First-principles data

amorphous InGaZnO_x (In/Ga/Zn molar ratio 4/1/1), interstitial H (charge 0; as H on metal; nearest metals Zn at 2.0 Å, In at 2.2 Å, Zn at 2.6 Å, In at 2.8 Å and In at 3.1 Å) | hybrid DFT (HSE06) (remark: not checked against measurements; a learned potential made the glass; the structure isn't a minimum in HSE06) | energy above the mean of the adjacent charge states, positive if this form is never stable, only the hydride counted at -1 2.29 eV
amorphous InGaZnO_x (In/Ga/Zn molar ratio 5/1/6), O vacancy holding one H (charge 0; as H on metal; the missing O was bonded to 2 In and 2 Zn; nearest metals In at 1.7 Å, In at 2.1 Å, Zn at 2.5 Å, Zn at 2.7 Å and Zn at 2.9 Å) | hybrid DFT (HSE06) (remark: not checked against measurements; a learned potential made the glass; it may ionize in a larger cell) | energy measured from the midpoint of the two neighbouring charge states' energies (never thermodynamically stable if positive) 1.08 eV